Calculated properties

| formula | symmetry | case | method | ionization potential [eV] |
|---|---|---|---|---|
| AsSbSe₃(113) surface | P2₁/m | terminated by Se over SbAsSe, Se and Se, from the bulk band edges | r2SCAN+rVV10 | 5.21 |